Simulation summary

Within TASK on r2SCAN geometries, InP (F-43m) with Be on 6.25% of the In sites (1.2×10²¹ cm⁻³) (periodic array of neutral dopants, at the undoped r2SCAN+rVV10 lattice, no spin-orbit coupling) (remark: not checked against measurements) is found to have a folding-corrected band slope dE/dk at the Fermi surface relative to the undoped band's of 0.96, a Fermi-surface spectral weight of the unfolded band of 96 %, a contribution of beryllium orbitals to the band on the Fermi surface (FS) of 0.8 % and a band weight on replaced host atom (undoped, at FS) of 1.6 %.

Within r2SCAN meta-GGA, orthorhombic Cd2PtBa [Cmcm] (r2SCAN structure, axes a < c < b) is found to have an areal ballistic conductance for transport normal to the (001) plane of 0.382 ×10¹⁵ S/m², an areal ballistic conductance for transport normal to the (100) plane of 0.441 ×10¹⁵ S/m², an areal ballistic conductance for transport normal to the (010) plane of 0.262 ×10¹⁵ S/m², an areal ballistic conductance for transport normal to the (110) plane of 0.427 ×10¹⁵ S/m², an areal ballistic conductance for transport normal to the (101) plane of 0.434 ×10¹⁵ S/m² and an areal ballistic conductance for transport normal to the (011) plane of 0.363 ×10¹⁵ S/m².

the water-solvated [Ce(H2O)9]⁴⁺ cation (tricapped trigonal prismatic, singlet) was studied in B3LYP-D4/C-PCM with no outer waters, where its internuclear distance between the most positively charged H and the O bonded to it equals 0.973 angstrom, its zero-point energy equals 577.0 kJ mol⁻¹ and its coordination number of Ce equals 9.

Within PBEsol ΔSCF on r2SCAN+rVV10 geometries, a C atom (in C2H5; bonded to 3 H and C) of reacted C2H4 (turned into C2H5 (with H from the slab, on Si)) on Si(100)-(2×1):H with H–Si–Si–H dimers (coverage 0.85 per nm²) (remark: not checked against measurements; other products may be lower) is found to have a C 1s XPS chemical shift referenced to the C atom bonded to C and 2 H in the free C2H4 molecule of -1.62 eV.

an isolated pair of neutral Ru and Cd atoms (lowest electronic state found, the interaction energy over the bare nuclei's repulsion) was studied in scalar-relativistic r2SCAN (remark: not checked against measurements), where its screening function at r = 0.8 Å equals 0.0153, its screening function at r = 0.9 Å equals 0.0104, its screening function at r = 1 Å equals 0.00733, its screening function at r = 1.1 Å equals 0.00525, its screening function at r = 1.2 Å equals 0.00377 and its screening function at r = 1.3 Å equals 0.00269.

Within r2SCAN + T-matrix and Boltzmann transport, a vacancy on C's site in cubic diamond (C) (charge +2, no free-carrier scattering, 1e20 defects/cm³) (remark: this method missed its lab check on dopants that give free carriers; a lower structure may have been missed; this charge state may not be the stable one) is found to have a mean phonon-defect scattering rate τ⁻¹ at a frequency of 4 THz of 0.63 ns⁻¹, a mean phonon-defect scattering rate τ⁻¹ at a frequency of 6 THz of 3.5 ns⁻¹, a mean phonon-defect scattering rate τ⁻¹ at a frequency of 8 THz of 12 ns⁻¹, a mean phonon-defect scattering rate τ⁻¹ at a frequency of 12 THz of 100 ns⁻¹, a mean phonon-defect scattering rate τ⁻¹ at a frequency of 16 THz of 230 ns⁻¹ and a mean phonon-defect scattering rate τ⁻¹ at a frequency of 24 THz of 140 ns⁻¹.

A C atom (in C6H15O3Si; bonded to 3 H and C; one of 3 alike) of the adsorbed product of the step N-H* + Si(OEt)4 → N-Si(OEt)3* + EtOH on β-Si3N4(0001) surface with 6.0 NH2 and 6.0 NH groups per nm² (coverage 0.67 per nm²) was studied in HSE06 ΔSCF on r2SCAN+rVV10 geometries (remark: its lab check passed, but had no case like this; the product may have lower forms), where its binding energy E_b of the carbon 1s level with respect to the vacuum level of the surface without adsorbates (calibrated to one measured line) equals 289.33 eV.

Within r2SCAN+rVV10, monoclinic (P21/c) HfO2 with Ca on 3.12% of the cation sites and compensating vacancies on 1.56% of the O sites (clamped to the polar phase's (001) plane at +2% biaxial strain, in its own lowest orientation, one quasi-random Hf31CaO63 cell) is found to have a V per cation of 34.55 Å³ and a mean biaxial stress (tension positive) of -0.3 GPa.

Within r2SCAN meta-GGA, an O atom (bonded to 1 In, 1 Ga and 2 Zn; 2.91 Å from the defect) at an O vacancy holding two H (charge 0; as two H on metals; the missing O was bonded to 3 In and 1 Zn; nearest metals In at 1.8 Å, Zn at 2.0 Å, In at 2.2 Å, In at 2.6 Å and Ga at 3.5 Å) in amorphous InGaZnO4 (remark: not checked against measurements; a learned potential made the glass; includes a lasting rearrangement of the glass; with the core hole its sign may differ) is found to have an initial-state O 1s binding energy relative to the average for oxygen in the defect-free film of -0.06 eV and a change in the atom's initial-state O 1s binding energy on introducing the defect of -0.08 eV.

OsO⁺ formation from gas-phase OsO2 (e⁻ + OsO2 → OsO⁺ + O + 2e⁻) was studied in r2SCAN-D4//ωB97X-D3(BJ) (remark: not checked against measurements; a ground state's spin is unsure), where its E_th (thermochemical, 0 K) equals 15.66 eV.

the gas-phase dissociation SbCl3(OH2) → SbCl2(OH2) + Cl was studied in r2SCAN-D4//ωB97X-D3(BJ) (remark: not checked against measurements), where its dissociation energy at 0 K equals 3.47 eV.

Within r2SCAN-D4/SMD//B3LYP-D4, the aqueous cleavage of the Si-H bond of SiH-H on an edge of a ten-atom cage cut from silicon and capped with H, as on a (100) face (a cluster model of silicon) by HF2⁻ (3 further explicit waters, etchant at 1 mol/L, associative path) (remark: this method missed its lab check; a structure keeps a stray imaginary mode; the vibrations don't confirm a saddle; B3LYP-D4 and ωB97M-V disagree, so the saddle may be misplaced) is found to have a Gibbs free energy barrier at 25 °C (largest rise from the reactants or any preceding minimum) of 107.7 kJ mol⁻¹ and a log10 of the Eyring rate constant per bond (s⁻¹) at 25 °C and 1 M etchant of -6.1.

The etch step Cl2(g) → Cl (on a further Ge) + Cl (on a further Si), with the surface's Ge-Si parted (the first reaction of Cl2 near the Ge-Si dimer bond of (*Si)2(*SiH)GeH) on (100)-(2×1) Si0.5Ge0.5 with one H on each dimer atom (at a site where one Ge atom starts bonded to H at 1.54, Si at 2.40, Si at 2.41, Si at 2.44 Å, 1.22 nm² cell) was studied in r2SCAN+rVV10 (remark: one random arrangement of the alloy), where its zero-point vibrational energy correction to the barrier from the adsorbed state equals 0.00 eV, its ZPE correction to the transition-state energy (vs. separated reactants) equals 0.01 eV, its ΔZPE_ads (before reaction) equals 0.02 eV and its ΔZPE of reaction (separated reactants → product) equals 0.03 eV.

Within RPBE on rescaled PBEsol geometries, the step along [001] on the (110) surface of Mo [Im-3m] (unreconstructed, one layer high, from the vicinal (310) surface with terraces 4.4 Å wide) (remark: such dipoles came out smaller than the few measured ones) is found to have an electric dipole moment of one repeat length of step (positive for work function change ΔΦ < 0) of 0.289 D.

Within RPBE on r2SCAN geometries, the recoil ejection of Al from the surface of bare α-Al2O3(1-102) (kick along the outward normal to the Al atom, which has 5 Al-O bonds to the surface and lies 0.41 Å below the highest atom, 1.22 nm² cell at 0 K) (remark: not checked against measurements) is found to have an energy required to fully detach neutral Al without re-optimisation of any atomic positions of 14.09 eV.

Within transition-state theory on rev-vdW-DF2//r2SCAN+rVV10, the etch step (*O)Si(OH)3 + H2O(g) → *OH + Si(OH)4(g) (H2O breaking the last Si-O back bond; once the site has reacted with 1 H2O) on amorphous SiO2 with 4.1 OH per nm² (at a site where one Si atom starts bonded to O at 1.61, O at 1.62, O at 1.63, O at 1.64 Å, 1.45 nm² cell) (remark: r2SCAN+rVV10 missed its lab check on barriers; a higher saddle may lie on the way; one patch of a glass that a learned potential made; one site of one small amorphous model; the surface is metastable, as it has a lower form) is found to have a log10(rate/s⁻¹) per free site, from the gas at 1 Torr and 250 °C of -6.2, a log10(rate/s⁻¹) per free site, from the gas at 1 Torr and 600 °C of -2.9, a log10 of the kinetic constant in s⁻¹ for the adsorbed molecule passing over the barrier at 25 °C of -12.7, a log10 of the kinetic constant in s⁻¹ for the adsorbed molecule passing over the barrier at 250 °C of -1.9 and a log10 of the kinetic constant in s⁻¹ for the adsorbed molecule passing over the barrier at 600 °C of 3.9.

the isolated neutral Ti–Kr diatomic system (lowest electronic state found, positive if the Kr end is positive) was studied in scalar-relativistic r2SCAN, where its dipole moment with the atoms 2 Å apart equals 1.97 D, its dipole moment with the atoms 2.2 Å apart equals 2.26 D, its dipole moment with the atoms 2.4 Å apart equals 2.25 D, its dipole moment with the atoms 2.6 Å apart equals 2.05 D, its dipole moment with the atoms 2.8 Å apart equals 1.73 D and its dipole moment with the atoms 3 Å apart equals 1.37 D.

an isolated pair of neutral Li and Au atoms (lowest electronic state found, classical scattering by the repulsive part of the potential, by centre-of-mass energy) was studied in scalar-relativistic MP2 (remark: not checked against measurements), where its momentum-transfer cross section at 100 eV equals 2.20 Å², its momentum-transfer cross section at 300 eV equals 1.19 Å², its momentum-transfer cross section at 1000 eV equals 0.542 Å² and its momentum-transfer cross section at 3000 eV equals 0.230 Å².

Within DFT (PBEsol), wurtzite-structure GaN with 25% of its cation sites occupied by Sc ((0001) film at +2% biaxial strain, one quasi-random Ga36Sc12N48 cell) (remark: the same calculation in r2SCAN+rVV10 missed its lab check) is found to have an ε∞ (E ⊥ c) of 6.28 and an optical dielectric constant along the c-axis of 6.45.

Within HSE06 hybrid DFT, Sr_Hf in baddeleyite-type HfO2 (net spin 1 μB at charge -1 and 0 μB at charge -2) (remark: one charge is never the lowest (negative U); the host also self-traps holes; from an extrapolated curve; such barriers missed their lab check, and real ones can be far lower) is found to have a height of the crossing point above the initial-state minimum in the configuration coordinate diagram, hole capture at q = -2 of 0.01 eV and a Marcus barrier height for hole trapping at the defect with charge -2 of 0.02 eV.

An O atom (bonded to 2 In and 1 Zn; 3.79 Å from the defect) at interstitial H (charge -1; as a hydroxyl; nearest metals Zn at 2.4 Å, Zn at 2.5 Å, In at 2.5 Å, Zn at 2.5 Å and In at 2.9 Å) in amorphous 5:1:6 indium-gallium-zinc oxide was studied in r2SCAN meta-GGA (remark: not checked against measurements; a learned potential made the glass; metals trap two of the electrons, and in HSE06 such forms are almost never as stable as charge +1; includes a lasting rearrangement of the glass; without the cell's charged background, about 0.2 eV higher per unit of positive charge; with the core hole its sign may differ), where its initial-state O 1s binding energy relative to the average for oxygen in the defect-free film equals -0.39 eV and its change in the atom's initial-state O 1s binding energy on introducing the defect equals 0.00 eV.

Within r2SCAN+rVV10, vacancy-compensated Al-doped Pca2₁ HfO2, Al on 6.25% of cation sites and vacancies on 1.56% of O sites ((111) film at -2% biaxial strain, one quasi-random Hf30Al2O63 cell) (remark: the polar phase is strongly distorted) is found to have a Q_Bader(Al), mean of 2.59 e, a Q_Bader(Hf), mean of 2.73 e and a Q_Bader(O), mean of -1.38 e.

the gas-phase reaction Ag(C5Me5) → Ag + C5Me5 was studied in a collision-limit estimate on r2SCAN-D4//PBE0-D3(BJ) (remark: not checked against measurements), where its common logarithm of an upper bound on the high-pressure-limit rate constant in s⁻¹ at 200 °C equals 5.1, its common logarithm of an upper bound on the high-pressure-limit rate constant in s⁻¹ at 300 °C equals 7.2 and its common logarithm of an upper bound on the high-pressure-limit rate constant in s⁻¹ at 400 °C equals 8.7.

An H atom (of a hydroxyl; nearest O at 0.990 and 1.81 Å; its O has Ga at 1.85 Å (which has 4 O), In at 2.16 Å (5 O)) at interstitial H (charge +1; as a hydroxyl; nearest metals Ga at 2.4 Å, Ga at 2.6 Å, In at 2.8 Å, Zn at 3.1 Å and In at 3.3 Å) in amorphous 1:1:2 indium-gallium-zinc oxide was studied in LAK on r2SCAN geometries (remark: such values missed their lab check, which had only other elements; a learned potential made the glass), where its ²H C_Q equals 0.218 MHz and its electric field gradient asymmetry parameter equals 0.09.